Simulation summary

rhombohedral AlF6Rh [R-3]
functional: r²SCAN
effective mass of electrons: 6.30 m_0

orthorhombic BaCaGe [Pnma]
functional: r²SCAN
effective mass of electrons: 0.36 m_0

monoclinic CeNa2PrS4 [P2/m]
functional: r²SCAN
effective mass of electrons: 0.92 m_0

tetragonal CaFeMg14O16 [P4/mmm]
functional: r²SCAN+U
effective mass of electrons: 43.00 m_0

LiPb2Br4Cl [C2/m]
functional: r²SCAN+rVV10
effective mass of electrons: 0.38 m_0

monoclinic Cl3IPt [C2/m]
functional: r²SCAN+rVV10
effective mass of electrons: 0.60 m_0

Tl2CdSnSe4 [I-42m]
functional: r²SCAN+rVV10
effective mass of electrons: 0.51 m_0

trigonal AlIrO6Sn [P-31c]
functional: r²SCAN
effective mass of electrons: 4.50 m_0

Ba2MgS2Cl2 [I4/mmm]
functional: r²SCAN+rVV10
effective mass of electrons: 0.72 m_0

monoclinic MnNa2S4Sn [C2]
functional: r²SCAN+rVV10
effective mass of electrons: 0.55 m_0

rhombohedral F12NaRb2Rh3 [R-3m]
functional: r²SCAN
effective mass of electrons: 4.90 m_0

rhombohedral Cs3Ho3S8U [R-3m]
functional: r²SCAN+rVV10
effective mass of electrons: 4.70 m_0

AgTlAt2 [I4/mcm]
functional: r²SCAN+rVV10
effective mass of electrons: 0.37 m_0

tetragonal CaFeO2 [P-421m]
functional: r²SCAN+U
effective mass of electrons: 0.55 m_0

C10H14S2 [C2/c]
functional: r²SCAN+rVV10
effective mass of electrons: 1.10 m_0

orthorhombic Fe2MgO9P2 [Pnma]
functional: r²SCAN+U
effective mass of electrons: 3.90 m_0